Simulation summary

* N-melilite (Y2Si3O3N4): r2SCAN dimensionless Fröhlich coupling strength for electrons 2.06, polaron binding energy E_pol (electron) 141 meV, polaronic electron mass 1.1 m_e, Fröhlich electron-phonon coupling parameter for holes 3.30, binding energy of the hole polaron 229 meV, polaronic hole mass 3.7 m_e
* TlV5S8 [Cm]: r2SCAN (remark: without LO-TO splitting) highest-frequency Γ mode without LO–TO splitting 402 cm^-1
* YScV2O8 [I-4m2], 300 K: r2SCAN phononic part of the thermal conductivity 2.9 W m-1 K-1, lattice contribution to thermal conductivity in the isotopically pure limit 2.9 W m-1 K-1, lattice thermal conductivity at a grain size of 100 nm 2.6 W m-1 K-1, phononic thermal diffusivity 1.2 mm²/s, C_V 2.45 MJ/(m³ K), anharmonic linewidth/frequency (heat-capacity-weighted, %) 5.0
* AuGaO2 [R-3m], electron carriers: r2SCAN + spin-orbit coupling (remark: The undoped crystal's own electrons and holes change the coefficient by 10 μV/K or more up to 10¹⁸ per cm³ at 300 K, up to 10¹⁹ at 600 K and up to 10²⁰ at 900 K, and the second set's often at heavier doping and lower temperature too. Those values, of which some even have their sign reversed, hang on the gap, and on giving electrons and holes the same relaxation time. r2SCAN usually makes a gap too narrow. HSE06 gives these bands a gap of 0.94 eV) Seebeck coefficient α for a doping density of 1e+18/cm³ at room temperature -184 μV/K, Seebeck coefficient α for a doping density of 1e+19/cm³ at room temperature -197 μV/K, Seebeck coefficient α for a doping density of 1e+20/cm³ at room temperature -62 μV/K
* SrV2SiO8 [P-3]: r2SCAN theoretical minimum direct energy gap 3.61 eV
* ordered Hg0.5Cd0.5S [P-4m2], p-type transport: r2SCAN + spin-orbit coupling (remark: The undoped crystal's own electrons and holes change the coefficient by 10 μV/K or more up to 10¹⁸ per cm³ at 600 K and up to 10¹⁹ at 900 K, and the second set's often at heavier doping and lower temperature too. Those values, of which some even have their sign reversed, hang on the gap, and on giving electrons and holes the same relaxation time. r2SCAN usually makes a gap too narrow. HSE06 gives these bands a gap of 1.22 eV) Seebeck coefficient α for a doping density of 1e+18/cm³ at room temperature 583 μV/K, Seebeck coefficient α for a doping density of 1e+19/cm³ at room temperature 386 μV/K, Seebeck coefficient α for a doping density of 1e+20/cm³ at room temperature 200 μV/K, Seebeck coefficient α for a doping density of 1e+21/cm³ at room temperature 61 μV/K
* Bi2MgSe4 [R-3m], at 300 K: r2SCAN+rVV10 κ_lat (a axis) 2.6 W m-1 K-1, lattice thermal conductivity along the b axis 2.6 W m-1 K-1, LTC along the c-axis 0.80 W m-1 K-1
* Cr4GeS8 [F-43m], 300 K: r2SCAN phonon frequency at which cumulative κ_lat reaches 50% of the total 58 cm^-1, phonon frequency at which cumulative κ_lat reaches 90% of the total 115 cm^-1
* CaPo (calcium polonide) [Fm-3m], p-type transport: r2SCAN + spin-orbit coupling (remark: The undoped crystal's own electrons and holes change the coefficient by 10 μV/K or more up to 10¹⁸ per cm³ at 900 K, and the second set's often at heavier doping and lower temperature too. Those values hang on the gap, and on giving electrons and holes the same relaxation time. r2SCAN usually makes a gap too narrow. HSE06 gives these bands a gap of 1.21 eV) Seebeck coefficient α for a doping density of 1e+18/cm³ at 600 K 493 μV/K, Seebeck coefficient α for a doping density of 1e+19/cm³ at 600 K 298 μV/K, Seebeck coefficient α for a doping density of 1e+20/cm³ at 600 K 126 μV/K
* AgMg3(CO3)4 [C2]: r2SCAN phonon free energy at 50 K 106 meV per atom, phonon free energy at 100 K 105 meV per atom, phonon free energy at 200 K 98 meV per atom, phonon free energy at 298 K 85 meV per atom, phonon free energy at 600 K 16 meV per atom, phonon free energy at 1000 K -125 meV per atom
* La2Au3GaAl4 [P-4m2]: r2SCAN electron–phonon mass-enhancement parameter λ 0.36, percentage of the electron-phonon coupling constant λ from the three lowest branches 24 %, critical temperature for superconductivity 0.00 K, anisotropic superconducting transition temperature 0.00 K, phonon-enhanced Sommerfeld coefficient 11 mJ/(K² mol of formula units), electronic density of states N(E_F) for both spin directions 0.35 per eV per atom
* Rb2PbCr2O8 [R-3m]: r2SCAN (remark: has imaginary modes) electronic part of the relative permittivity (ε_el) 3.59, RI 1.90, birefringence magnitude 0.218, optical reflectivity at photon energies below E_g 0.096, α_e 23.1 Å³ per formula unit, highest LO frequency of the IR-active modes 1002 cm^-1
* ZnPtTeO6 [P-31c], 300 K: r2SCAN wavenumber below which modes carry 50% of the heat in a polycrystal with 100 nm grains 88 cm^-1, wavenumber below which modes carry 90% of the heat in a polycrystal with 100 nm grains 254 cm^-1
* ZnTiN2 (zinc titanium nitride) [I-42d]: r2SCAN ΔE_f -1.05 eV atom⁻¹
* PbNb3S6 [P63/mcm], p-type transport: HSE06 + spin-orbit coupling Seebeck coefficient α for a doping density of 1e+18/cm³ at room temperature 12 μV/K, Seebeck coefficient α for a doping density of 1e+19/cm³ at room temperature 12 μV/K, Seebeck coefficient α for a doping density of 1e+20/cm³ at room temperature 11 μV/K, Seebeck coefficient α for a doping density of 1e+21/cm³ at room temperature 9 μV/K
* CaAgScF6 [P42nm]: r2SCAN mean phonon frequency ⟨ω⟩ for Ag atoms 83 cm^-1, mean phonon frequency ⟨ω⟩ for Ca atoms 229 cm^-1, mean phonon frequency ⟨ω⟩ for Sc atoms 303 cm^-1, mean phonon frequency ⟨ω⟩ for F atoms 255 cm^-1